Within DD-RSH-CAM, an interstitial chlorine atom (Cl_i) in cubic lanthanum oxide (remark: the guest may have taken a host atom's site) is found to have a minimum Cl–O interatomic distance in charge state 0 of 2.53 angstrom and a minimum Cl–La interatomic distance in charge state -1 of 2.62 angstrom.